First-principles data

When an ordered monolayer of the silanetriol C11H27NO3Si (O-H* + R-Si(OH)3 → O-Si(OH)2R* + H2O, R = 11-aminoundecyl) on α-quartz SiO2(0001) with 9.7 geminal silanols per nm² (4.87 molecules per nm², 1 per cell) is calculated with rev-vdW-DF2 (remark: this kind of calculation missed its lab check; such changes were mostly too negative; the silanes aren't cross-linked; includes a rearrangement of the surface), the change in work function on coating (the step in the vacuum level, with no band bending) is -1.99 eV. When a calcium substitutional on aluminum adjacent to a hafnium substitutional on aluminum in AlN (aluminium nitride) (charge -1, spin 1/2, about C1 symmetry, nucleus: Al with 4 N at 1.89 to 1.92 Å, 2.99 Å from the atom with the most spin) is calculated with r2SCAN on HSE06 geometries (remark: the isotropic part lacks core polarization), the isotropic ²⁷Al hyperfine coupling a is 15.6 MHz and the axial ²⁷Al hyperfine coupling b (A∥ = a + 2b) is 7.17 MHz.